Simulation summary

Crystal; Case; Theory; Remark; Result
dried a-SiO2 with strained, exposed Si sites and 1.4 free OH/nm²; "reaction [C2H6N]* + MoCl5 → Cl* + [C2H6N]MoCl4 at a full inhibitor layer of (dimethylamino)trimethylsilane (bound by SiMe3(NMe2) → SiC3H9* + C2H6N*; 0.7 per nm²), in-plane cell area 1.45 nm², pressure of the gas 10 Pa"; transition-state theory on rev-vdW-DF2//r²SCAN+rVV10; "not checked against measurements; one patch of a glass that a learned potential made; the slab has a lower form; with estimated vibrations"; "log10 of the net rate per site in s⁻¹ at 250 °C, ignoring competing reactions -9.1; log10 of the net rate per site in s⁻¹ at 400 °C, ignoring competing reactions -7.3; log10 of the net rate per site in s⁻¹ at 550 °C, ignoring competing reactions -6.2"
H_i in amorphous InGaZnO4 generated with a cooling rate of 270 K/ps; site mean, EF set to the CBM, μ = ½E(H2); HISS; "a learned potential made the glass; not checked against measurements; some of its traps are shallow in r2SCAN, and may ionise in a larger cell"; E_form, charge state -1 0.12 eV
adsorbate-free Ru(0001); "surface Ru atom (bonded to 9 Ru, and to W of the adsorbate; level with the adsorbate-free surface's top heavy atom) beside reacted WOCl4 (split into Cl3OW (on Ru) and Cl (on Ru)), adsorption density 0.99 nm⁻²"; r²SCAN on r²SCAN+rVV10 geometries; other products may be lower; "ground-state Bader charge of Ru -0.15 e; Bader charge of Ru with the core hole (hole charge included) -0.44 e"
a free-standing (010) film of 6 cation layers cut from polar orthorhombic (Pca21) HfO2; polar axis c, with 2 NH3 taken up on each face per 26 Å² cell; r²SCAN+rVV10; not checked against measurements; "mean bond length in cation plane 1 from each surface, averaged over both sides 2.147 Å; mean bond length in cation plane 2 from each surface, averaged over both sides 2.130 Å; mean bond length in cation plane 3 from each surface, averaged over both sides 2.134 Å"